Q: What does PBE give for ZnV2P4O14 [P-1]?
A: The volume per atom is 12.0 Å³ per atom.

Q: What does LDA give for 8H-ZnS (+1.6% biaxial strain parallel to (0001), zero out-of-plane strain)?
A: The directionally averaged hole effective mass (harmonic mean) is 0.357 m0.
In the lab, unstrained ZnS (phase not stated) shows a hole mass of 0.59 m_e.